{"formula": "Co", "sg": "P63/mmc", "case": "cleavage through a sheet of Ru on Co sites in the (0001) plane, 4.78 Ru per nm² or 1 per 4 primitive cells of the plane, neutral cell, cut between atomic planes 1.98 Å apart", "xc": "r2SCAN+rVV10 on rescaled PBEsol geometries", "remark": "not checked against measurements", "change in rigid work of separation per Ru atom relative to the pure crystal [eV]": -0.10, "σ_max of the rigid traction–separation curve (estimated at the PBEsol peak position) [GPa]": 35.9, "peak traction change Δσ_max/σ_max,0 relative to the pure crystal (estimated at the PBEsol peak opening) [%]": -2.5}
{"formula": "niobium", "sg": "Im-3m, No. 229", "case": "H at an interstitial site (H_i), ground-state configuration, H adjacent to 4 Nb, H2 gas as the H reservoir", "xc": "RPBE on rescaled r2SCAN geometries", "solution energy E_sol excluding zero-point energy [eV]": -0.27, "solution energy including r2SCAN zero-point energy [eV]": -0.17}
{"formula": "amorphous InGaZnO4 (a-InGaZnO4)", "case": "Ga atom (bonded to 4 O; 3.93 Å from the defect) at an O vacancy (charge 0; the missing O was bonded to 2 Ga and 1 Zn; nearest metals Ga at 1.3 Å, Zn at 1.9 Å, Ga at 2.5 Å, Ga at 3.1 Å and Zn at 3.4 Å)", "xc": "r2SCAN meta-GGA", "remark": "not checked against measurements; a learned potential made the glass; with the core hole its sign may differ", "initial-state contribution to the Ga 1s binding energy shift from the average over Ga atoms in the defect-free film [eV]": -0.16, "Ga 1s binding energy shift without final-state effects, relative to the same atom in the absence of the defect [eV]": -0.06}
{"formula": "hydrogen interstitial defect in amorphous In-Ga-Zn oxide of metal composition In:Ga:Zn = 2:2:1", "case": "independent structural model 1 with 168 atoms", "xc": "DD-PBE0 + transition-state theory with r2SCAN prefactors", "remark": "a learned potential made the glass; the activation energy is too high, to judge by measurements", "defect diffusivity at 100 °C in charge state +1, as log10(D in cm²/s)": -18.2, "defect diffusivity at 200 °C in charge state +1, as log10(D in cm²/s)": -14.5, "defect diffusivity at 300 °C in charge state +1, as log10(D in cm²/s)": -12.1, "defect diffusivity at 400 °C in charge state +1, as log10(D in cm²/s)": -10.5}
{"formula": "Cu2O(100) with 5.6 bridging OH per nm² (a model of copper's native oxide)", "case": "reaction Ru(chd)(CO)3 → Ru(chd)(CO)2* + CO (Ru(chd)(CO)3 = tricarbonyl(1,3-cyclohexadiene)ruthenium), 1.43 nm² cell", "xc": "HSE06-D3(BJ)//r2SCAN+rVV10", "remark": "not checked against measurements", "ΔE_r for forming the adsorbed products from the non-interacting reactants [eV]": 0.18, "overall reaction energy, separated reactants to separated products [eV]": 0.61, "net reaction energy with reactants and products at infinite separation and the surface annealed [eV]": 0.42, "energy of desorption of the volatile product [eV]": 0.43}
{"formula": "gas-phase ion-pair dissociation e⁻ + CFClBr2 → CFBr2⁺ + Cl⁻ + e⁻", "xc": "CCSD(T)//ωB97X-D3(BJ)", "remark": "not checked against measurements", "thermodynamic threshold (T = 0 K) [eV]": 7.65}
{"formula": "osmium", "sg": "P63/mmc, No. 194", "case": "freestanding 0.65 nm thick membrane with (0001) surface orientation, made, 3-layer slab", "xc": "PBEsol on rescaled r2SCAN geometries", "remark": "this method missed its lab check on elements' work functions", "electron work function [eV]": 5.33}
{"formula": "amorphous SiO2 surface with 1.4 free OH/nm²", "case": "etch step (*O)3Si(OH) + HF(g) → (*O)2SiF(OH) + *OH (HF breaking the Si-O back bond, with a neighbouring group of the surface as the proton's relay), Si site with initial Si-O bond lengths of 1.62, 1.64, 1.64 and 1.66 Å, cleavage of the 1.64 Å bond, 1.45 nm² surface cell", "xc": "transition-state theory on HSE06-D3(BJ)//r2SCAN+rVV10 with a ωB97M-V cluster correction", "remark": "r2SCAN+rVV10 missed its lab check on barriers; one patch of a glass that a learned potential made; one site of one small amorphous model; other bonds change too; the surface is metastable, as it has a lower form", "log10 reaction rate (s⁻¹ per free site, from gas, 1 Torr, 25 °C)": -15.7, "log10 reaction rate (s⁻¹ per free site, from gas, 1 Torr, 250 °C)": -8.0, "log10 reaction rate (s⁻¹ per free site, from gas, 1 Torr, 600 °C)": -3.9, "log10 of the rate constant in s⁻¹ for passage from the adsorbed state through the TS at 25 °C": -12.2, "log10 of the rate constant in s⁻¹ for passage from the adsorbed state through the TS at 250 °C": -1.9, "log10 of the rate constant in s⁻¹ for passage from the adsorbed state through the TS at 600 °C": 3.4}
{"formula": "a-Al2O3 surface covered with fluorine at 7.2 atoms/nm²", "case": "reaction MoOCl4 → MoOCl3* + Cl*, 1.11 nm² supercell, gas pressure 10 Pa", "xc": "transition-state theory on optB88-vdW//r2SCAN+rVV10", "remark": "r2SCAN+rVV10 missed its lab check on sticking probabilities; includes a rearrangement of the surface; one patch of a glass that a learned potential made; the slab has a lower form; with estimated vibrations", "lg(k/s⁻¹) for the reaction starting from the adsorbed state, 250 °C": 5.9}
{"formula": "Cl_Si substitutional defect at the (111) twin boundary of MnP-type NiSi", "case": "solute coverage 0.88 atoms/nm²", "xc": "DFT (PBEsol)", "remark": "not checked against measurements", "segregation energy relative to the equivalent site in bulk NiSi (negative if bound), most stable site [eV]": -0.61}
{"formula": "product complex of the gas-phase protolysis Mo(N(CH3)2)4 + HCl → Mo(N(CH3)2)3Cl + HN(CH3)2", "case": "in the singlet electronic state", "xc": "r2SCAN-D4//ωB97X-D3(BJ)", "remark": "not checked against measurements", "enthalpy minus the summed enthalpies of the isolated reactants, all at 298 K [kJ/mol]": -108.3}
{"formula": "tantalum", "sg": "Im-3m, No. 229", "case": "H atoms randomly occupying interstitial sites, 6.0 defects per 100 lattice sites", "xc": "r2SCAN on PBEsol geometries", "Fermi-level DOS per atom [states/(eV atom)]": 1.1}